Na₃Ho₃HfS₈ [R3̄m] | DFT (r2SCAN) | me*: 0.67 m₀
KLi2AgI4 [I-42m] | r2SCAN+rVV10 | me*: 0.33 m₀
BiMn₂O₆ [P3̄1m] | r2SCAN+U | me*: 2.30 m₀
BaYIO₆ [P312] | DFT (r2SCAN) | me*: 0.64 m₀
MnGa₄O₈ [C2/m] | r2SCAN+U | me*: 8.80 m₀
C₃₀H₄₁KO₆Si [R3m] | r2SCAN+rVV10 | me*: 40.00 m₀
MoSeI [F-43m] | DFT (r2SCAN) | me*: 0.79 m₀
CsSrNdBr₆ [P3̄1c] | r2SCAN+rVV10 | me*: 11.00 m₀